{"compound": "AgNi2AsO6", "space_group": "R3", "system": "NM calculation", "method": "HSE", "calculated electronic band gap [eV]": 0.00}
{"compound": "Nb5Co", "space_group": "Cmmm", "method": "HSE12", "calculated electronic band gap [eV]": 0.00}